DFT results

r2SCAN run on rhombohedral ScMoC2 [R3m] finished: magnetic moment per atom = 0.0 Bohr magnetons per atom
r²SCAN+rVV10 run on monoclinic sodium orthotantalate [C2/c] finished: magnetic moment per atom = 0.0 Bohr magnetons per atom